First-principles data

| compound | space group | system | functional | result |
|---|---|---|---|---|
| Ni4AlPSe4 | No. 164 | - | r2SCAN+rVV10 | density 5.81 g/cm³; energy above competing phases 29 meV/atom; cohesive energy 4.32 eV/atom |
| Ag2RhSiSe5 | I4/mmm | - | r2SCAN+rVV10 | density 5.66 g/cm³; energy above competing phases 267 meV/atom; cohesive energy 3.52 eV/atom; states at Fermi level 0.46 per eV per atom |
| MnSnVO6 | No. 60 | - | r2SCAN+U+rVV10 | density 5.58 g/cm³; energy above competing phases 47 meV/atom |
| AuSe2 | No. 61 | no spin | optB86b-vdW | density 8.29 g/cm³; states at Fermi level 0.56 per eV per atom |
| TaMo2N3 | Pmn21 | no spin | r2SCAN | density 11.12 g/cm³; cohesive energy 6.37 eV/atom; states at Fermi level 0.231 per eV per atom |
| Mn2Ni2GaAs | No. 11 | - | r2SCAN | density 7.54 g/cm³; energy above competing phases 65 meV/atom; cohesive energy 3.92 eV/atom; states at Fermi level 0.47 per eV per atom |
| IrAg | No. 59 | - | r2SCAN | density 15.95 g/cm³; energy above competing phases 41 meV/atom; cohesive energy 4.96 eV/atom; states at Fermi level 0.58 per eV per atom |
| AgGa3As2Se2 | No. 115 | - | r2SCAN | density 5.44 g/cm³; energy above competing phases 16 meV/atom; cohesive energy 3.25 eV/atom |
| Sr6Ge | No. 12 | - | r2SCAN | density 3.04 g/cm³; cohesive energy 2.35 eV/atom; states at Fermi level 0.37 per eV per atom |
| TbSn3Bi5 | No. 10 | no spin | r2SCAN+rVV10 | density 9.30 g/cm³; states at Fermi level 0.25 per eV per atom |
| Lu2TaMnC3 | No. 8 | - | r2SCAN | density 10.45 g/cm³; energy above competing phases 76 meV/atom; cohesive energy 6.61 eV/atom; states at Fermi level 0.21 per eV per atom |
| AsTeF | No. 4 | - | r2SCAN+rVV10 | density 4.97 g/cm³; energy above competing phases 38 meV/atom; cohesive energy 3.14 eV/atom |
| KLaSi | Pmmn | - | r2SCAN | density 2.70 g/cm³; energy above competing phases 24 meV/atom; cohesive energy 3.66 eV/atom; states at Fermi level 0.63 per eV per atom |
| ScIn3Se6 | No. 12 | - | r2SCAN+rVV10 | density 5.67 g/cm³; energy above competing phases 42 meV/atom; cohesive energy 3.79 eV/atom |
| Mg2Ga2PN5 | P1 | - | r2SCAN+rVV10 | density 4.35 g/cm³; energy above competing phases 17 meV/atom; cohesive energy 4.70 eV/atom |
| Li2Hf2IrPtAlSn | No. 160 | - | r2SCAN | density 11.69 g/cm³; energy above competing phases 4 meV/atom; cohesive energy 5.33 eV/atom |